Computed values

HSE06 on r²SCAN geometries run on amorphous multicomponent oxide with In, Ga and Zn cations in a mole ratio of 2:3:1, O atom (bonded to 1 In, 2 Ga and 1 Zn; 3.99 Å from the defect) at an O vacancy (charge +2; the missing O was bonded to 1 In and 2 Ga; nearest metals Ga at 1.9 Å, Ga at 2.3 Å, In at 2.5 Å, In at 3.0 Å and Ga at 3.2 Å) (remark: such values missed their lab check; a learned potential made the glass) finished: quadrupole coupling C_Q of ¹⁷O = 1.88 MHz